DFT results

a nitrogen dangling bond with three Ga neighbours plus an added F atom, near the interface of SiO2 grown on the polar faces of Al0.25Ga0.75N (1.1 Å inside Al0.25Ga0.75N from interface 2, SiO2/Al0.25Ga0.75N on the (000-1) N face) was studied in HSE (remark: one site in one model; the site was built around H, so may be tight; a lower structure may be missing; the passivant doesn't stay bonded at the defect; the defect moves or rebonds away from this site; not checked against measurements), where its Eb (positive = bound) vs. F_i at 4.8 Å depth in Al0.25Ga0.75N, EF = E_CBM of Al0.25Ga0.75N equals -0.07 eV.